DFT results

According to r²SCAN, ZnGa2SiN4 (Pmn21) has a theoretical density of 5.55 g/cm³, an E_compound − E_competing phases of 1 meV/atom and a crystal binding energy relative to isolated atoms of 4.68 eV atom⁻¹.

According to r²SCAN+rVV10, MnAuNbS4 (P3m1) has a theoretical density of 6.08 g/cm³, an E_compound − E_competing phases of 9 meV/atom, a crystal binding energy relative to isolated atoms of 4.65 eV atom⁻¹ and a density of states at the Fermi level of 0.15 per eV per atom.

According to r²SCAN, PtSi2O6 (P-1) has a theoretical density of 5.06 g/cm³, an E_compound − E_competing phases of 99 meV/atom and a crystal binding energy relative to isolated atoms of 5.69 eV atom⁻¹.

At the r²SCAN level, Ca2TaTe4 (P1) shows a theoretical density of 5.84 g/cm³, an E_compound − E_competing phases of 44 meV/atom, a crystal binding energy relative to isolated atoms of 4.27 eV atom⁻¹ and a density of states at the Fermi level of 0.14 per eV per atom.

According to r²SCAN+rVV10, Ru2InSb5 (P2_1) has a theoretical density of 7.85 g/cm³, an E_compound − E_competing phases of 54 meV/atom and a crystal binding energy relative to isolated atoms of 3.97 eV atom⁻¹.

According to r²SCAN, troilite (FeS) has a theoretical density of 4.84 g/cm³, an E_compound − E_competing phases of 42 meV/atom and a crystal binding energy relative to isolated atoms of 4.31 eV atom⁻¹. Experiment gives it a density of 4.7 g/cm³ (troilite). Experiment gives FeS (NiAs type, P63/mmc) a cohesive energy of 4.14 eV per atom.

At the r²SCAN level, BiVO4 (C2221) shows a theoretical density of 6.34 g/cm³, an E_compound − E_competing phases of 80 meV/atom and a crystal binding energy relative to isolated atoms of 5.09 eV atom⁻¹. Measurements on BiVO4 (pucherite, Pbcn) find a density of 6.57 g/cm³ (calculated from X-ray cell).

According to r²SCAN+rVV10, GeSb2Se5 (Pnma) has a theoretical density of 5.19 g/cm³, an E_compound − E_competing phases of 12 meV/atom and a crystal binding energy relative to isolated atoms of 3.18 eV atom⁻¹.

According to r²SCAN, SrY2ZnO5 (P6_3/mmc) has a theoretical density of 4.74 g/cm³, an E_compound − E_competing phases of 187 meV/atom and a crystal binding energy relative to isolated atoms of 5.85 eV atom⁻¹.

According to r²SCAN+rVV10, CuZnCoFeS4 (P2) has a theoretical density of 4.26 g/cm³, an E_compound − E_competing phases of 9 meV/atom and a crystal binding energy relative to isolated atoms of 4.13 eV atom⁻¹.

At the r²SCAN level, CsNiO2 (Cmce) shows a theoretical density of 4.94 g/cm³, an E_compound − E_competing phases of 70 meV/atom and a crystal binding energy relative to isolated atoms of 4.01 eV atom⁻¹.

According to r²SCAN+rVV10, Lu2Bi3 (P4/nmm) has a theoretical density of 11.12 g/cm³, a crystal binding energy relative to isolated atoms of 3.98 eV atom⁻¹ and a density of states at the Fermi level of 0.539 per eV per atom.